DFT results

1. bare Ru(0001) surface, reaction Ru(tmm)(CO)3 → Ru(tmm)(CO)2* + CO* (Ru(tmm)(CO)3 = tricarbonyl(trimethylenemethane)ruthenium) at a full inhibitor layer of imidazole (bound by imidazole → C3H3N2* + ½ H2; 4.4 per nm²), less one molecule per cell,, A = 1.57 nm², P = 10 Pa: transition-state theory on rev-vdW-DF2//r²SCAN+rVV10 (remark: not checked against measurements; from a constrained structure, not a true saddle; the inhibitors move aside, over an unknown barrier; the top may be a constrained point on the way into the layer; with estimated vibrations) log10 of the first-order rate constant for reaction of the adsorbed species, in s⁻¹, at 250 °C 1.6
2. a-HfO2 slab with 6.7 surface OH per nm², reaction [C6H4N3]* + Hf(NMe2)4 → NMe2* + [C6H4N3]Hf(NMe2)3* (Hf(NMe2)4 = tetrakis(dimethylamido)hafnium) at a full inhibitor layer of benzotriazole (bound by benzotriazole + OH* → C6H4N3* + H2O; 4.2 per nm²), less one molecule per cell,, A = 1.19 nm², P = 10 Pa: transition-state theory on ωB97M-V//r²SCAN+rVV10 (remark: not checked against measurements; from a constrained structure, not a true saddle; one patch of a glass that a learned potential made; the top is only an upper limit; the top may be a constrained point on the way into the layer; the top of the way in, as none of the reaction's own was located; with estimated vibrations) log10 of the first-order rate constant for reaction of the adsorbed species, in s⁻¹, at 250 °C 0.0
3. amorphous Si3N4 with 4.3 NH2 and 4.3 NH per nm², reaction [C7H5O2]* + Hf(NMe2)4 → NMe2* + [C7H5O2]Hf(NMe2)3 (Hf(NMe2)4 = tetrakis(dimethylamido)hafnium) at a full inhibitor layer of benzoic acid (bound by PhCOOH + NH2* → C7H5O2* + NH3; 4.3 per nm²), less one molecule per cell,, 1.16 nm² cell, gas at 10 Pa: transition-state theory on ωB97M-V//r²SCAN+rVV10 (remark: not checked against measurements; from a constrained structure, not a true saddle; its edge-sharing tetrahedra may be unusually reactive; one patch of a glass that a learned potential made; the slab has a lower form; with estimated vibrations) log10 of the first-order rate constant for reaction of the adsorbed species, in s⁻¹, at 250 °C -29.7
4. wurtzite CoO(0001) with 5.7 bridging OH per nm² (a model of native cobalt oxide), reaction O-H* + Ru(EtCp)2 → O-Ru(EtCp)* + EtCpH (Ru(EtCp)2 = bis(ethylcyclopentadienyl)ruthenium) at a full inhibitor layer of (dimethylamino)trimethylsilane (bound by SiMe3(NMe2) + H* → SiC3H9* + C2H7N; 2.8 per nm²), A = 1.40 nm², P = 10 Pa: transition-state theory on rev-vdW-DF2//r²SCAN+rVV10 (remark: not checked against measurements; from a constrained structure, not a true saddle; this method nearly closes the oxide's gap; with estimated vibrations) log10 of the first-order rate constant for reaction of the adsorbed species, in s⁻¹, at 250 °C -38.6
5. bare Cu(111) surface, reaction HfCl4 → HfCl3* + Cl* at a full inhibitor layer of octylphosphonic acid (bound by OctPO3H2 → PC8H18O3* + ½ H2; 5.4 per nm²), less one molecule per cell,, A = 1.48 nm², P = 10 Pa: transition-state theory on optB88-vdW//r²SCAN+rVV10 (remark: not checked against measurements; from a constrained structure, not a true saddle; the inhibitors move aside, over an unknown barrier; the reference layer relaxed to a lower form; the top may be a constrained point on the way into the layer; with estimated vibrations) log10 of the first-order rate constant for reaction of the adsorbed species, in s⁻¹, at 250 °C -3.2
6. bare Co(0001), reaction [C4H7O]* + MoCl5 → Cl* + [C4H7O]MoCl4* at a full inhibitor layer of butanal (bound by butanal → C4H7O* + ½ H2; 6.1 per nm²), 1.47 nm² cell, gas at 10 Pa: transition-state theory on rev-vdW-DF2//r²SCAN+rVV10 (remark: not checked against measurements; a structure isn't fully relaxed; an upper limit; from a constrained structure, not a true saddle; the adsorbed precursor is ionized, so this holds only at about one per cell; the top may be a constrained point on the way into the layer; the true top may be higher; with estimated vibrations) log10 of the first-order rate constant for reaction of the adsorbed species, in s⁻¹, at 400 °C -15.9
7. bare W(110) surface, reaction Hf(NMe2)4 → Hf(NMe2)3* + NMe2* (Hf(NMe2)4 = tetrakis(dimethylamido)hafnium) at a full inhibitor layer of butanethiol (bound by BuSH → C4H9S* + ½ H2; 6.1 per nm²), less one molecule per cell,, A = 1.48 nm², P = 10 Pa: transition-state theory on optB88-vdW//r²SCAN+rVV10 (remark: not checked against measurements; from a constrained structure, not a true saddle; the reference layer relaxed to a lower form; with estimated vibrations) log10 of the first-order rate constant for reaction of the adsorbed species, in s⁻¹, at 250 °C -43.4
8. a-Al2O3 slab with 7.2 surface OH per nm², reaction O-H* + MoF6 → O-MoF5* + HF at a full inhibitor layer of ethanol (bound by EtOH + OH* → C2H5O* + H2O; 5.4 per nm²), A = 1.11 nm², P = 10 Pa: transition-state theory on rev-vdW-DF2//r²SCAN+rVV10 (remark: not checked against measurements; from a constrained structure, not a true saddle; one patch of a glass that a learned potential made; the slab has a lower form; with estimated vibrations) log10 of the first-order rate constant for reaction of the adsorbed species, in s⁻¹, at 400 °C 9.2
9. bare TiN(100), reaction Mo(CO)6 → Mo(CO)5* + CO* at a full inhibitor layer of 1,2,4-triazole (bound by triazole → C2H2N3* + ½ H2; 5.6 per nm²), less one molecule per cell,, 1.78 nm² cell, gas at 10 Pa: transition-state theory on optB88-vdW//r²SCAN+rVV10 (remark: not checked against measurements; from a constrained structure, not a true saddle; its electronic state is in doubt; with estimated vibrations) log10 of the first-order rate constant for reaction of the adsorbed species, in s⁻¹, at 250 °C -30.9
10. hydroxylated hexagonal La2O3(0001) (10.0 OH/nm²), reaction O-H* + Ru(EtCp)2 → O-Ru(EtCp)* + EtCpH (Ru(EtCp)2 = bis(ethylcyclopentadienyl)ruthenium) at a full inhibitor layer of aniline (bound by aniline + OH* → C6H6N* + H2O; 3.3 per nm²), A = 1.20 nm², P = 10 Pa: transition-state theory on HSE06-D3(BJ)//r²SCAN+rVV10 (remark: not checked against measurements; from a constrained structure, not a true saddle; the slab has a lower form; the surface has many forms, and lower ones may exist; with estimated vibrations) log10 of the first-order rate constant for reaction of the adsorbed species, in s⁻¹, at 250 °C -43.4
11. bare Mo(110) surface, reaction [C4H9S]* + ZnEt2 → Et* + [C4H9S]ZnEt (ZnEt2 = diethylzinc) at a full inhibitor layer of butanethiol (bound by BuSH → C4H9S* + ½ H2; 5.9 per nm²), A = 1.54 nm², P = 10 Pa: transition-state theory on rev-vdW-DF2//r²SCAN+rVV10 (remark: not checked against measurements; from a constrained structure, not a true saddle; the products lie above the transition state; the top may be a constrained point on the way into the layer; with estimated vibrations) log10 of the first-order rate constant for reaction of the adsorbed species, in s⁻¹, at 250 °C -11.3
12. a-MoO3 surface (4.1 OH nm⁻²) representing the native oxide of molybdenum, reaction Mo(PhEt)2 → C16H19Mo* + H* (by C-H scission; Mo(PhEt)2 = bis(ethylbenzene)molybdenum), A = 1.46 nm², P = 10 Pa: transition-state theory on HSE06-D3(BJ)//r²SCAN+rVV10 (remark: r2SCAN+rVV10 missed its lab check on sticking probabilities; a higher saddle may lie on the way; a lower path may exist; one patch of a glass that a learned potential made; with estimated vibrations) log10 of the first-order rate constant for reaction of the adsorbed species, in s⁻¹, at 250 °C -10.2